Calculated properties

## non-crystalline Hf₂Si₂O₅N₂, reaction Hf-N + H2 → Hf-H + H-N of one molecule with one Hf-N bond, scission of one typical 2.22 Å bond, first shell of attacked Hf: 3 O + 4 N, of departing N: 4 Hf, Hf–N–Hf angles involving this bond 94°, 112° and 113°
r2SCAN on r2SCAN+rVV10 geometries results
remark: barely checked against measurements; a learned potential made the glass; other bonds change too; probably about 0.2 eV too low, to judge by coupled cluster on molecules; the search is unsure in glasses with a metal; the attacked bond doesn't fully break
transition-state energy above the molecule's lowest state beside the bond: 1.94 eV

## amorphous HfO₂ with 6.7 F atoms/nm², surface Hf atom (bonded to 5 O and F, and to N of the adsorbate; 3.4 Å below the adsorbate-free surface's top heavy atom) beside intact adsorbed NF3, surface concentration Γ = 0.84 nm⁻²
r2SCAN on r2SCAN+rVV10 geometries results
remark: one small patch, and a learned potential made the glass; the surface is metastable, as it has a lower form; at best metastable, as a reacted form is lower
Bader atomic charge q(Hf) in the electronic ground state: 2.63 e
atoms-in-molecules (AIM) charge on Hf with the core vacancy present and its charge counted: 2.77 e

## bare Rh(111), Ti atom (bonded to 4 Br, and to 4 Rh of the surface) of intact adsorbed TiBr4, coverage 1.01 per nm²
r2SCAN+rVV10 results
remark: partly dissociated, with a bond stretched by over 18%
shortest Ti-Br bond distance: 2.53 Å
distance from Ti to its farthest bonded Br neighbor: 2.86 Å
minimum Ti–Rh bond distance to the substrate: 2.18 Å
longest Ti–Rh bond length to the surface: 3.05 Å
height h above the top non-H atom of the adsorbate-free slab: 1.9 Å

## cassiterite (SnO₂), manganese at the tin position, charge -1, spin 2, about C2h symmetry, nucleus: Sn with 6 O at 2.00 to 2.08 Å, 3.71 Å from the atom with the most spin, mean of 2 alike
HSE results
remark: rough, as it's sensitive to the k-mesh; the isotropic part lacks core polarization
principal ¹¹⁹Sn hyperfine coupling constant of smallest magnitude: -26.0 MHz
¹¹⁹Sn hyperfine A-tensor eigenvalue with the second-largest absolute value: -26.7 MHz
largest-magnitude principal value of the ¹¹⁹Sn hyperfine tensor: -29.7 MHz

## non-crystalline Al₃O₃N, reaction Al-O + NH3 → Al-NH2 + H-O of one molecule with one Al-O bond, at one 1.86 Å bond picked as typical, with the attacked Al bonded to 5 O and 1 N, and the leaving O to 3 Al at angles of 129° and 140° to the bond, with the molecule beside it, before it reacts
r2SCAN+rVV10 results
remark: a learned potential made the glass; other bonds change too
partial charge of the attacked aluminum from Bader analysis: 2.51 e
Bader charge on the leaving O atom: -1.66 e
QTAIM charge of the molecule's N atom: -1.43 e
q_Bader(transferred H): 0.37 e

## gas-phase reaction WCl5 + SiH3OH → W(OSiH3)Cl4 + HCl, second reactant: a molecular model of a lone silanol, in its smallest model; surface modeled: silica
CCSD(T)//ωB97X-D3(BJ) results
remark: not checked against measurements; strong spin-orbit coupling is left out
heat of reaction ΔH at 298 K: -47.5 kJ mol⁻¹

## aqueous reaction Si(NH₂)₂(OH)-NHSiH₃ + F⁻ (Si–N cleavage, SiN_x cluster model), 2 added explicit waters, c(etchant) = 1 mol/L, along the associative path
ωB97M-V/SMD//B3LYP-D4 results
remark: this method missed its lab check; the change with temperature is unreliable; ωB97M-V's Si-N barriers are far below those from measured etch rates
Gibbs free energy barrier at 80 °C (largest rise from the reactants or any preceding minimum): 71.8 kJ mol⁻¹
decadic logarithm of the Eyring–Polanyi rate per bond in s⁻¹ at 80 °C with etchant at 1 mol dm⁻³: 2.2

## the reaction Cu(iPr-amd)* → Cu(CH3CH(CH2)NC(CH3)NCH(CH3)CH3)* + H* on Al-terminated θ-CuAl2(001) precovered with 2.7 CH3CH(CH2)CH3 per nm², 1.83 nm² cell, iPr-amd: N,N'-diisopropylacetamidinate
harmonic transition-state theory on RPBE//rev-vdW-DF2 results
remark: the surface itself rearranges; the layer rearranges into a lower form than its reference; counts from the reactant's rearranged layer; the search may have missed a lower arrangement of the layer; may be too fast, as any rise to the separated fragments isn't counted
log10(k1/s⁻¹), forward step, T = 200 °C: -5.9
log10(k1/s⁻¹), forward step, T = 300 °C: -2.7
log10(k1/s⁻¹), forward step, T = 400 °C: -0.4

## cyclo-C(CHCH)CHCHCHCH adsorbed on the Al/Ru-terminated RuAl(110) surface
rev-vdW-DF2 results
shortest interfacial C–Ru bond, adsorbate C to surface Ru: 2.08 Å
shortest interfacial C–Al bond, adsorbate C to surface Al: 2.27 Å
max. C-C bond length (adsorbate): 1.50 Å

## 2×2 Al-adatom reconstruction of clean AlN(0001), reaction SiH2Cl2(g) → SiH2Cl* + Cl* (dissociative adsorption; SiH2Cl goes to the Al rest atom and Cl to the Al adatom) at an adatom and the nearest rest atom (bare Al and bare Al), periodic cell with a 1.00 nm² cross section
HSE06-D3(BJ)//r2SCAN+rVV10 results
remark: its k-points omit Γ, so the gap may be too wide
calculated thin-slab Eg including surface states prior to reaction: 1.88 eV
pre-reaction HOMO level of the slab relative to E_vac: -4.66 eV
position of the initial slab's lowest empty electronic state relative to E_vac: -2.78 eV

## surface reaction SiH₂Cl₂* → SiHCl₂* + H* on silicon-terminated CoSi₂(111) precovered with 1.8 PF₃/nm², simulation cell of 1.12 nm² in the surface plane
RPBE//rev-vdW-DF2 results
remark: not checked against measurements
reaction energy relative to isolated adsorbed species, without coadsorbate interactions: -0.59 eV

## bare Mo(110), band of the bend of CH bonded to two C and Mo (mixed with the C-C stretch of CH bonded to two C and Mo; bend of CH bonded to two C and two Mo; the highest in wavenumber of 3 such; one mode per cell) at the reacting site after the step C5H5* → C5H4* + H* (earlier: Cp is adsorbed alone), 1.1 nm² cell
rev-vdW-DF2 results
remark: not checked against measurements; the product may have lower forms
infrared intensity I⊥ (per cell, field perpendicular to the surface plane): 0.6 km/mol

## H-covered Ge(001)-2×1, reaction Si3H8(g) + H* → SiH3* + Si2H6(g) (exchange with a surface group; the two bonds swap partners) at a surface Sn atom next to Ge, 2.56 nm² slab cell
transition-state theory on ωB97M-V//r2SCAN+rVV10 results
remark: not checked against measurements
common logarithm of the barrier-crossing frequency per free site, in s⁻¹, from the gas at 1 Torr and 300 °C: -13.0
common logarithm of the barrier-crossing frequency per free site, in s⁻¹, from the gas at 1 Torr and 400 °C: -10.9
common logarithm of the barrier-crossing frequency per free site, in s⁻¹, from the gas at 1 Torr and 500 °C: -9.3
log10 k (s⁻¹) for barrier crossing from the adsorbed state, 300 °C: -5.7
log10 k (s⁻¹) for barrier crossing from the adsorbed state, 400 °C: -3.0
log10 k (s⁻¹) for barrier crossing from the adsorbed state, 500 °C: -0.9

## ordered AlSb₀.₅As₀.₅ (P4̄m2), cobalt at the aluminum position, chemically ordered alloy, elemental reservoirs (Δμi = 0 for all species)
HSE results
remark: a hybrid suits this metal reservoir poorly; not checked against measurements
defect formation energy E^f for a mid-gap Fermi level: 0.95 eV
most stable charge state with the Fermi level at midgap: -1 e
formation energy E_f of the defect with charge 0 for a Fermi level at the top of the valence band: 1.31 eV
formation energy E_f of the defect with charge -1 for a Fermi level at the top of the valence band: 1.63 eV

## theta-Al₂O₃, oxygen divacancy, charge +1, spin 1/2, on the O site with 3 Al at a mean 1.83 Å and the O site with 3 Al at a mean 1.79 Å, about C1 symmetry, nucleus: O with 3 Al at 1.76 to 1.84 Å, 3.47 Å from the atom with the most spin
HSE results
remark: this charge is never the stable one
a_iso(¹⁷O): -15.7 MHz
A_dip(¹⁷O) (A∥ = A_iso + 2A_dip): -2.54 MHz
CQ(¹⁷O): 4.24 MHz
EFG asymmetry (Vxx − Vyy)/Vzz: 0.33
Voronoi spin population of the atom: 0.024 electrons
s contribution to the site's PAW-sphere spin magnetisation: 0.002 electrons

## amorphous In-Ga-Zn oxide (In:Ga:Zn = 2:3:1), O atom (bonded to 1 In and 2 Ga; 3.77 Å from the defect) at interstitial H (charge +1; as a hydroxyl; nearest metals Ga at 2.4 Å, Ga at 2.5 Å, Ga at 2.9 Å, Ga at 2.9 Å and In at 3.4 Å)
HSE06 on r2SCAN geometries results
remark: such values missed their lab check; a learned potential made the glass
NQCC C_Q for ¹⁷O: 6.02 MHz